{"compound": "ThRu4Sb12", "space_group": "Im-3", "method": "r²SCAN", "EFG Vzz (Th) [×10²¹ V/m²]": 0.00, "EFG Vzz (Ru) [×10²¹ V/m²]": 4.92, "electric field gradient asymmetry η at the ruthenium nucleus": 0.00, "absolute value of eQV_zz/h at the ruthenium nucleus [MHz]": 54.7, "highest nuclear quadrupole resonance frequency of ruthenium [MHz]": 16.4, "EFG Vzz (Sb) [×10²¹ V/m²]": -19.9}
{"compound": "Cs3Ba(AsO4)2", "space_group": "C2/m", "method": "r²SCAN", "EFG Vzz (Ba) [×10²¹ V/m²]": 2.18, "electric field gradient asymmetry η at the barium nucleus": 0.46, "absolute value of eQV_zz/h at the barium nucleus [MHz]": 12.4, "highest nuclear quadrupole resonance frequency of barium [MHz]": 6.42, "EFG Vzz (As) [×10²¹ V/m²]": 3.02, "electric field gradient asymmetry η at the arsenic nucleus": 0.06}
{"compound": "Sr2Ni4InSn3", "space_group": "P-4m2", "method": "r²SCAN", "EFG Vzz (Sr) [×10²¹ V/m²]": 1.16, "electric field gradient asymmetry η at the strontium nucleus": 0.23, "absolute value of eQV_zz/h at the strontium nucleus [MHz]": 8.59, "highest nuclear quadrupole resonance frequency of strontium [MHz]": 1.43, "EFG Vzz (In) [×10²¹ V/m²]": -2.90, "electric field gradient asymmetry η at the indium nucleus": 0.00}
{"compound": "FeIn2TeO8", "space_group": "Cmmm", "method": "r2SCAN+U", "EFG Vzz (Fe) [×10²¹ V/m²]": -5.67, "electric field gradient asymmetry η at the iron nucleus": 0.54, "EFG Vzz (In) [×10²¹ V/m²]": 4.82, "electric field gradient asymmetry η at the indium nucleus": 0.21, "absolute value of eQV_zz/h at the indium nucleus [MHz]": 89.9, "highest nuclear quadrupole resonance frequency of indium [MHz]": 14.9}
{"compound": "K2EuF6", "space_group": "Immm", "method": "r²SCAN", "EFG Vzz (K) [×10²¹ V/m²]": -1.13, "electric field gradient asymmetry η at the potassium nucleus": 0.08, "absolute value of eQV_zz/h at the potassium nucleus [MHz]": 1.65, "highest nuclear quadrupole resonance frequency of potassium [MHz]": 0.826}
{"compound": "CaTi2IrO8", "space_group": "Cmmm", "method": "r²SCAN", "EFG Vzz (Ca) [×10²¹ V/m²]": 2.92, "electric field gradient asymmetry η at the calcium nucleus": 0.98, "absolute value of eQV_zz/h at the calcium nucleus [MHz]": 2.88, "highest nuclear quadrupole resonance frequency of calcium [MHz]": 0.554, "EFG Vzz (Ti) [×10²¹ V/m²]": 4.08, "electric field gradient asymmetry η at the titanium nucleus": 0.92}
{"compound": "La8Sb4AsTe3", "space_group": "R-3m", "method": "r2SCAN+rVV10", "EFG Vzz (As) [×10²¹ V/m²]": -1.05, "electric field gradient asymmetry η at the arsenic nucleus": 0.00, "absolute value of eQV_zz/h at the arsenic nucleus [MHz]": 7.90, "highest nuclear quadrupole resonance frequency of arsenic [MHz]": 3.95, "EFG Vzz (Te) [×10²¹ V/m²]": -2.02, "electric field gradient asymmetry η at the tellurium nucleus": 0.47}
{"compound": "BaSrHg4", "space_group": "P6/mmm", "method": "r²SCAN", "EFG Vzz (Ba) [×10²¹ V/m²]": -2.20, "electric field gradient asymmetry η at the barium nucleus": 0.00, "absolute value of eQV_zz/h at the barium nucleus [MHz]": 12.6, "highest nuclear quadrupole resonance frequency of barium [MHz]": 6.28}
{"compound": "MnAg5Au6", "space_group": "Immm", "method": "r²SCAN", "EFG Vzz (Mn) [×10²¹ V/m²]": -1.42, "electric field gradient asymmetry η at the manganese nucleus": 0.33, "absolute value of eQV_zz/h at the manganese nucleus [MHz]": 11.3, "highest nuclear quadrupole resonance frequency of manganese [MHz]": 3.33}
{"compound": "Y5Zn2Sb", "space_group": "I4/mcm", "method": "r²SCAN", "EFG Vzz (Zn) [×10²¹ V/m²]": -4.73, "electric field gradient asymmetry η at the zinc nucleus": 0.31, "absolute value of eQV_zz/h at the zinc nucleus [MHz]": 13.9, "highest nuclear quadrupole resonance frequency of zinc [MHz]": 4.11, "EFG Vzz (Sb) [×10²¹ V/m²]": -6.28, "electric field gradient asymmetry η at the antimony nucleus": 0.00}
{"compound": "SrNi2V2O8", "space_group": "R-3", "method": "r2SCAN+U", "EFG Vzz (Sr) [×10²¹ V/m²]": -0.57, "electric field gradient asymmetry η at the strontium nucleus": 0.00, "absolute value of eQV_zz/h at the strontium nucleus [MHz]": 4.21, "highest nuclear quadrupole resonance frequency of strontium [MHz]": 0.702, "EFG Vzz (Ni) [×10²¹ V/m²]": 0.30, "electric field gradient asymmetry η at the nickel nucleus": 0.00}
{"compound": "La2Pd3GaSn4", "space_group": "P-4m2", "method": "r²SCAN", "EFG Vzz (La) [×10²¹ V/m²]": 5.83, "electric field gradient asymmetry η at the lanthanum nucleus": 0.69, "absolute value of eQV_zz/h at the lanthanum nucleus [MHz]": 29.1, "highest nuclear quadrupole resonance frequency of lanthanum [MHz]": 5.91, "EFG Vzz (Ga) [×10²¹ V/m²]": -5.21, "electric field gradient asymmetry η at the gallium nucleus": 0.00}
{"compound": "NaTa3N5", "space_group": "Cmcm", "method": "r²SCAN", "EFG Vzz (Na) [×10²¹ V/m²]": 0.66, "electric field gradient asymmetry η at the sodium nucleus": 0.59, "absolute value of eQV_zz/h at the sodium nucleus [MHz]": 1.65, "highest nuclear quadrupole resonance frequency of sodium [MHz]": 0.872}
{"compound": "SiSF2", "space_group": "Pnna", "method": "r2SCAN+rVV10", "EFG Vzz (F) [×10²¹ V/m²]": 11.0, "electric field gradient asymmetry η at the fluorine nucleus": 0.10}
{"compound": "KCrO3(IO3)", "space_group": "P2_1/c", "method": "r2SCAN+rVV10", "EFG Vzz (K) [×10²¹ V/m²]": 1.53, "electric field gradient asymmetry η at the potassium nucleus": 1, "absolute value of eQV_zz/h at the potassium nucleus [MHz]": 2.22, "highest nuclear quadrupole resonance frequency of potassium [MHz]": 1.28, "EFG Vzz (Cr) [×10²¹ V/m²]": 4.49, "electric field gradient asymmetry η at the chromium nucleus": 0.23}
{"compound": "WCoSi", "space_group": "Pnma", "method": "r²SCAN", "EFG Vzz (W) [×10²¹ V/m²]": 10.8, "electric field gradient asymmetry η at the tungsten nucleus": 0.95, "EFG Vzz (Co) [×10²¹ V/m²]": 1.07, "electric field gradient asymmetry η at the cobalt nucleus": 0.73, "absolute value of eQV_zz/h at the cobalt nucleus [MHz]": 10.9, "highest nuclear quadrupole resonance frequency of cobalt [MHz]": 2.20}